DFT results

Task: estimate the LDA against the same mixture result for MgNi3C (Pm-3m) (compare: mixture).
Answer: energy in LDA above the mixture of its competing phases 48 meV per atom

Task: estimate the LDA against the same mixture result for BeUO4 (Cmcm, no. 63) (compare: mixture).
Answer: energy in LDA above the mixture of its competing phases 78 meV per atom